## Ga2AlAs3 (#164)
PBEsol results
lowest optical phonon at the zone centre (negative if imaginary): 64.74 cm⁻¹